First-principles data

Compound, Symmetry, Theory, Volume [Å³/atom]
CdVO3F, P21/m, DFT (r2SCAN), 12.4
Tl2BaCeF8, Pmmm, DFT (r2SCAN), 18.9
Pd2CeBaAs2, "P-3m1, No. 164", DFT (r2SCAN), 23.7
SnSr2Sb2, "P4/mbm, No. 127", r²SCAN+rVV10, 32.3
CrLaN2, "Cmce, No. 64", DFT (r2SCAN), 14.0
MgSiSe3, P21/c, r²SCAN+rVV10, 25.5
AgNi4Nb, "F-43m, No. 216", DFT (r2SCAN), 12.4
NiZr5Sb3, "P63/mcm, No. 193", DFT (r2SCAN), 20.6
In2Pd9Ca, "P4/mmm, No. 123", DFT (r2SCAN), 16.4
Ir4Er3Ge13, "Pm-3n, No. 223", DFT (r2SCAN), 17.9
MgSrGe, "P-62m, No. 189", DFT (r2SCAN), 25.9
NdGdOs2P2O2, P4mm, DFT (r2SCAN), 16.4
GaSc6Te2, "P-62m, No. 189", DFT (r2SCAN), 22.5
AuPdRhHf, "Pmmm, No. 47", DFT (r2SCAN), 16.1
Ir2SrSi2, "Fddd, No. 70", DFT (r2SCAN), 19.3
Ru3CrTa6, "P21/m, No. 11", DFT (r2SCAN), 15.9